Simulation summary

YbEu2CaAs2O [Immm, #71] was studied in DFT (r2SCAN), where its site moments (Eu) equals 6.80 μB, its site moments (Yb) equals -0.15 μB and its site moments (As) equals -0.07 μB.